Calculated properties

r²SCAN gives fcc Cu Σ11 (113)[1-10] symmetric tilt grain boundary containing Ag solute (1 solute atom per 0.85 nm²) (remark: this method missed its lab check) a min E_seg vs. substitutional solute in bulk Cu (E_seg < 0: segregation favored) of -0.25 eV.